the reaction CH3C(CH2)CHC(CH3)CH2O* → dmpd* + O* on Ru(10-11) (dmpd: 2,4-dimethylpentadienyl) was studied in RPBE//rev-vdW-DF2, where its barrier height from the adsorbed reactant to the transition state equals 0.63 eV. conversion of the ring species cyclo[CH(O)CH₂CH₂CHCHCH]* to cyclo[CH(O)CH₂CHCHCHCH]* with release of H* onto Mo(110) was studied in RPBE//rev-vdW-DF2, where its barrier height from the adsorbed reactant to the transition state equals 0.29 eV.